Calculated properties

| Compound | Symmetry | Case | Method | Remark | Surface energy per unit area [J m-2] |
|---|---|---|---|---|---|
| Sr2AlBiO6 | I4/m | (100) surface, 8.3 Å film | HSE06 hybrid DFT | - | 1.15 |
| Pt3Au | P4/mmm | (110) surface, 5.9 Å film | PET-OMat-S (machine-learned potential) | - | 1.61 |
| Sc6Ru5Co(001) surface | Immm | slab thickness = 6.7 Å | vdW-DF-cx | doubtful: it includes the strain energy of another functional's geometry | 2.41 |
| Fe2HfF8 | I-42m | (110) surface, 10.4 Å film | HSE06 hybrid DFT | - | 0.75 |
| Ba2PtCuZn6 | R-3m | (10-10) surface, 7.6 Å film | HSE06 hybrid DFT | doubtful: it includes the strain energy of another functional's geometry | 0.76 |
| Sc4Pt2Ag(10-11) surface | R-3m | slab thickness = 3.9 Å | DFT (PBEsol) | - | 1.36 |
| MgInBi(110) surface | F-43m | slab thickness = 9.9 Å | SG4 | - | 0.54 |
| Nb3Mo2Ru | Cmmm | (010) surface, 13.5 Å film | r2SCAN+SOC | doubtful: it includes the strain energy of another functional's geometry | 2.66 |
| Cs2In2As2O(010) surface | C2/m | slab thickness = 10.8 Å | MS-PBEl | doubtful: it includes the strain energy of another functional's geometry | 0.37 |
| Ir3Si2(11-20) surface | P-3m1 | slab thickness = 7.9 Å | r2SCAN meta-GGA | - | 2.36 |
| MgAg3Ga3(11-20) surface | R-3m | slab thickness = 8.3 Å | DFT (PBEsol) | - | 0.92 |
| perovskite InCrO3(001) surface | - | slab thickness = 5.2 Å | MACE-MPA-0 (machine-learned potential) | not the ground state | 1.39 |
| KHSeO3(110) surface | P-1 | slab thickness = 10.0 Å | HISS | doubtful: it includes the strain energy of another functional's geometry | 0.19 |
| SrPtAl2Si | I4mm | (100) surface, 6.3 Å film | PET-OMAD-S (machine-learned potential) | - | 1.14 |
| Ti4Mo(100) surface | I4/m | slab thickness = 3.6 Å | r2SCAN meta-GGA | - | 2.36 |
| BaCaZnIn(110) surface | F-43m | slab thickness = 5.5 Å | r2SCAN meta-GGA | - | 0.44 |
| TiNb3C2P2 | P3m1 | (11-20) surface, 8.1 Å film | DFT (PBEsol) | - | 2.83 |
| PbS(11-20) surface | P63/mmc | slab thickness = 6.1 Å | revTPSS | doubtful: it includes the strain energy of another functional's geometry | 0.54 |
| Cu2CdSiSSe3(010) surface | Cm | slab thickness = 4.0 Å | r2SCAN meta-GGA | - | 0.44 |
| Hf3Fe2Cu(110) surface | P4/mmm | slab thickness = 4.4 Å | SevenNet-0 (machine-learned potential) | - | 1.80 |
| RbGeSbBr6(11-20) surface | P312 | slab thickness = 3.6 Å | DFT (PBEsol) | - | 0.16 |
| ordered Hg0.75Zn0.25Te(100) surface | I-42m | slab thickness = 6.4 Å | SevenNet-0 (machine-learned potential) | doubtful: the cells may differ in a second way, such as a distortion that only some of them made, so their differences needn't come from the stated change | 0.28 |
| Pt3Ga | I4/mcm | (101) surface, 9.0 Å film | r2SCAN meta-GGA | - | 1.64 |
| U2TlSe6 | Immm | (100) surface, 7.8 Å film | DFT-LDA | doubtful: it includes the strain energy of another functional's geometry | 0.98 |
| YAu2In | P63/mmc | (10-10) surface, 12.2 Å film | DFT (PBEsol) | - | 1.40 |
| CsRbAuP(010) surface | Ama2 | slab thickness = 19.0 Å | MS-B86bl | doubtful: it includes the strain energy of another functional's geometry | 0.33 |
| Y2N(11-20) surface | R-3m | slab thickness = 8.7 Å | MS0 | doubtful: it includes the strain energy of another functional's geometry | 1.34 |
| WTiO4(110) surface | I41md | slab thickness = 11.9 Å | OFR2 | doubtful: it includes the strain energy of another functional's geometry | 1.14 |
| Mg2La2Sb2N(001) surface | I4/mmm | slab thickness = 8.0 Å | r2SCAN meta-GGA | - | 0.44 |
| Pu2Ni2Sn(100) surface | P4/mbm | slab thickness = 3.5 Å | DFT (PBEsol) | not the ground state | 1.49 |
| ordered Hg0.25Zn0.75S(11-20) surface | P3m1 | slab thickness = 7.7 Å | r2SCAN+rVV10 | doubtful: it includes the strain energy of another functional's geometry | 0.50 |
| Ti4NbGa3(100) surface | I4/mcm | slab thickness = 10.1 Å | r2SCAN+D3(BJ)-ATM | doubtful: it includes the strain energy of another functional's geometry | 2.37 |